Computed values

When a suspended (0001)-oriented film, 3.11 nm in thickness, of Pt-Al compound Pt₂Al₃ (P3̄m1) ([11̄00] transport at 300 K, 30 atomic layers, two Al-terminated surfaces with an as-cut outer Al–Pt interlayer distance of 0.97 Å) is calculated with r2SCAN meta-GGA (remark: not checked against measurements), the conductance per unit width in the ballistic limit (Fermi energy shifted by -0.2 eV) is 20.4 G₀/nm, the conductance per unit width in the ballistic limit (Fermi energy shifted by -0.1 eV) is 19.8 G₀/nm, the conductance per unit width in the ballistic limit (Fermi energy shifted by +0.1 eV) is 17.9 G₀/nm and the conductance per unit width in the ballistic limit (Fermi energy shifted by +0.2 eV) is 16.7 G₀/nm.

We ran RPBE on rescaled r2SCAN geometries on a suspended (0001)-oriented film, 2.45 nm in thickness, of tantalum nitride (Ta₂N) (P3̄m1) ([11̄00] transport at 300 K, 15 atomic layers, two Ta-terminated surfaces with an as-cut outer Ta–N interlayer distance of 1.26 Å) (remark: not checked against measurements) and found that its ballistic conductance divided by width (G_b/W) is 16.6 G₀/nm, its specific ballistic conductance G_b/A is 0.522 ×10¹⁵ S/m², its specific ballistic conductance (G/A) divided by its bulk value is 0.765 and its relative conductivity σ/σ_bulk (constant-τ approximation, same τ for both) is 0.636.

When a suspended (110)-oriented film, 3.1 nm in thickness, of Pt-Al compound PtAl (P2₁3) (atomic layers: 54, termination: Al on Al/Pt (both surfaces), as-cut outer layer spacing: 0.65 Å, temperature: 300 K, current direction: [001]) is calculated with RPBE on rescaled r2SCAN geometries (remark: not checked against measurements), the ballistic conductance divided by width (G_b/W) is 10.1 G₀/nm, the specific ballistic conductance G_b/A is 0.250 ×10¹⁵ S/m², the specific ballistic conductance (G/A) divided by its bulk value is 1.08 and the relative conductivity σ/σ_bulk (constant-τ approximation, same τ for both) is 0.826.

We ran RPBE on rescaled r2SCAN geometries on a free-standing 0.81 nm thick (112) film of Pt2Si (I4/mmm) (4 atomic layers, 300 K, current along [11-1]) (remark: not checked against measurements) and found that its conductance per unit width in the ballistic limit (Fermi energy shifted by -0.2 eV) is 8.52 G₀/nm, its conductance per unit width in the ballistic limit (Fermi energy shifted by -0.1 eV) is 8.79 G₀/nm, its conductance per unit width in the ballistic limit (Fermi energy shifted by +0.1 eV) is 8.65 G₀/nm and its conductance per unit width in the ballistic limit (Fermi energy shifted by +0.2 eV) is 8.81 G₀/nm.

We ran r2SCAN meta-GGA on a suspended (0001)-oriented film, 1.16 nm in thickness, of Al-Ir compound Al₃Ir (P6₃/mmc) (atomic layers: 9, termination: Al on Al/Ir (both surfaces), as-cut outer layer spacing: 1.32 Å, temperature: 300 K, current direction: [11̄00]) (remark: not checked against measurements; magnetic here, unlike the bulk, perhaps spuriously) and found that its conductance per unit width in the ballistic limit (Fermi energy shifted by -0.2 eV) is 6.99 G₀/nm, its conductance per unit width in the ballistic limit (Fermi energy shifted by -0.1 eV) is 6.49 G₀/nm, its conductance per unit width in the ballistic limit (Fermi energy shifted by +0.1 eV) is 5.53 G₀/nm and its conductance per unit width in the ballistic limit (Fermi energy shifted by +0.2 eV) is 5.17 G₀/nm.

When a suspended (110)-oriented film, 0.44 nm in thickness, of Os-Al compound Os₂Al₃ (I4/mmm) (2-layer slab at 300 K, current in the [11̄1̄] direction) is calculated with r2SCAN meta-GGA (remark: not checked against measurements), the ballistic conductance divided by width (G_b/W) is 2.14 G₀/nm, the specific ballistic conductance G_b/A is 0.378 ×10¹⁵ S/m², the specific ballistic conductance (G/A) divided by its bulk value is 1.26 and the relative conductivity σ/σ_bulk (constant-τ approximation, same τ for both) is 0.871.

We ran r2SCAN meta-GGA on a suspended (100)-oriented film, 1.68 nm in thickness, of platinum silicide (PtSi) (Pnma) ([001] transport at 300 K, 24 atomic layers, two Si-terminated surfaces with an as-cut outer Si–Pt interlayer distance of 0.96 Å) (remark: not checked against measurements) and found that its conductance per unit width in the ballistic limit (Fermi energy shifted by -0.2 eV) is 8.28 G₀/nm, its conductance per unit width in the ballistic limit (Fermi energy shifted by -0.1 eV) is 8.30 G₀/nm, its conductance per unit width in the ballistic limit (Fermi energy shifted by +0.1 eV) is 7.66 G₀/nm and its conductance per unit width in the ballistic limit (Fermi energy shifted by +0.2 eV) is 7.66 G₀/nm.

We ran r2SCAN meta-GGA on a suspended (0001)-oriented film, 0.66 nm in thickness, of tantalum silicide (TaSi₂) (P6₂22) (3-layer slab at 300 K, current in the [101̄0] direction) (remark: not checked against measurements) and found that its ballistic conductance divided by width (G_b/W) is 6.37 G₀/nm, its specific ballistic conductance G_b/A is 0.752 ×10¹⁵ S/m², its specific ballistic conductance (G/A) divided by its bulk value is 2.12 and its relative conductivity σ/σ_bulk (constant-τ approximation, same τ for both) is 1.80.

When a suspended (010)-oriented film, 1.24 nm in thickness, of titanium silicide (TiSi₂) (Fddd) (j ∥ [100], 300 K, a < b < c setting, 18 layers of atoms, top and bottom cleaved 0.72 Å beyond the next Ti layer to expose Si, top covered with an ordered array of 4.9 Cl adatoms per nm²) is calculated with PBEsol on rescaled r2SCAN geometries (remark: not checked against measurements), the ballistic conductance divided by width (G_b/W) is 7.34 G₀/nm, the specific ballistic conductance G_b/A is 0.462 ×10¹⁵ S/m², the specific ballistic conductance (G/A) divided by its bulk value is 0.688, the relative conductivity σ/σ_bulk (constant-τ approximation, same τ for both) is 0.459 and the ballistic conductance ratio G/G_clean (same crystallographic direction) is 0.783.

When a suspended (110)-oriented film, 4.06 nm in thickness, of Sc-Al compound ScAl (Pm3̄m) (17-layer slab at 300 K, current in the [11̄0] direction) is calculated with r2SCAN meta-GGA (remark: not checked against measurements), the ballistic conductance divided by width (G_b/W) is 18.8 G₀/nm, the specific ballistic conductance G_b/A is 0.360 ×10¹⁵ S/m², the specific ballistic conductance (G/A) divided by its bulk value is 0.931 and the relative conductivity σ/σ_bulk (constant-τ approximation, same τ for both) is 0.792.

When a suspended (112̄0)-oriented film, 0.84 nm in thickness, of Pd-Al compound Pd₂Al₃ (P3̄m1) (4-layer slab at 300 K, current in the [0001] direction) is calculated with RPBE on rescaled r2SCAN geometries (remark: not checked against measurements), the conductance per unit width in the ballistic limit (Fermi energy shifted by -0.2 eV) is 6.70 G₀/nm, the conductance per unit width in the ballistic limit (Fermi energy shifted by -0.1 eV) is 6.63 G₀/nm, the conductance per unit width in the ballistic limit (Fermi energy shifted by +0.1 eV) is 6.10 G₀/nm and the conductance per unit width in the ballistic limit (Fermi energy shifted by +0.2 eV) is 6.09 G₀/nm.

We ran PBEsol on rescaled r2SCAN geometries on a free-standing 1.08 nm thick (0001) film of Os (P63/mmc) (5 atomic layers, with 7.7 F atoms/nm² adsorbed in an ordered layer on the top face, 300 K, current along [11-20]) (remark: not checked against measurements) and found that its ballistic conductance divided by width (G_b/W) is 15.2 G₀/nm, its specific ballistic conductance G_b/A is 1.09 ×10¹⁵ S/m², its specific ballistic conductance (G/A) divided by its bulk value is 0.921, its relative conductivity σ/σ_bulk (constant-τ approximation, same τ for both) is 0.671 and its ballistic conductance ratio G/G_clean (same crystallographic direction) is 0.686.

When a suspended (110)-oriented film, 1.14 nm in thickness, of tungsten silicide (WSi₂) (I4/mmm) (thickness: 5 atomic layers, top-side adsorbate: ordered Cl at 5.6 atoms/nm², temperature: 300 K, transport direction: [11̄1̄]) is calculated with RPBE on rescaled r2SCAN geometries (remark: not checked against measurements), the conductance per unit width in the ballistic limit (Fermi energy shifted by -0.2 eV) is 6.08 G₀/nm, the conductance per unit width in the ballistic limit (Fermi energy shifted by -0.1 eV) is 6.81 G₀/nm, the conductance per unit width in the ballistic limit (Fermi energy shifted by +0.1 eV) is 6.40 G₀/nm and the conductance per unit width in the ballistic limit (Fermi energy shifted by +0.2 eV) is 5.52 G₀/nm.

When a suspended (101̄0)-oriented film, 1.19 nm in thickness, of Re (P6₃/mmc) (thickness 10 atomic layers, two Re-terminated surfaces, each cut 0.80 Å above the underlying layer, T = 300 K, I ∥ [12̄10]) is calculated with PBEsol on rescaled r2SCAN geometries (remark: not checked against measurements), the ballistic conductance divided by width (G_b/W) is 17.6 G₀/nm, the specific ballistic conductance G_b/A is 1.15 ×10¹⁵ S/m², the specific ballistic conductance (G/A) divided by its bulk value is 0.992 and the relative conductivity σ/σ_bulk (constant-τ approximation, same τ for both) is 0.831.

We ran r2SCAN meta-GGA on a suspended (100)-oriented film, 0.84 nm in thickness, of Cu-Al compound Cu₃Al (Pmmn) ([010] transport at 300 K, 4 atomic layers, axes labelled so that a is shorter than b) (remark: not checked against measurements) and found that its ballistic conductance divided by width (G_b/W) is 9.53 G₀/nm, its specific ballistic conductance G_b/A is 0.881 ×10¹⁵ S/m², its specific ballistic conductance (G/A) divided by its bulk value is 0.935 and its relative conductivity σ/σ_bulk (constant-τ approximation, same τ for both) is 0.880.

We ran PBEsol on rescaled r2SCAN geometries on a suspended (100)-oriented film, 1.76 nm in thickness, of Nb-Al compound Nb₃Al (Pm3̄n) (13 atomic planes ending in Al/Nb at each surface, along whichever <100> direction in the film plane conducts better, 300 K) (remark: not checked against measurements; functionals differ widely on its moments) and found that its ballistic conductance divided by width (G_b/W) is 10.6 G₀/nm, its specific ballistic conductance G_b/A is 0.471 ×10¹⁵ S/m², its specific ballistic conductance (G/A) divided by its bulk value is 0.487 and its relative conductivity σ/σ_bulk (constant-τ approximation, same τ for both) is 0.307.